Experimentally, HfO2 (phase not stated) has an electron affinity of 2.5 eV.
Q: What does DFT (PBEsol) give for the (0 0 1) facet of monoclinic hafnia (thickness t = 10.4 Å)?
A: The electron affinity is 3.37 eV.

Q: What does r2SCAN meta-GGA give for a sheet of Pt3Se2S4?
A: The electron affinity is 4.55 eV.

Q: What does DFT (PBE) give for a 2D sheet of ordered SnSe0.5S1.5?
A: The electron affinity is 5.29 eV.

As measured, CuGaSe2 (I-42d) has an electron affinity of 4 eV.
Task: estimate the HSEsol result for the (1 1 0) facet of chalcopyrite copper gallium diselenide in No. 122 (thickness t = 8.0 Å).
Answer: electron affinity 4.00 eV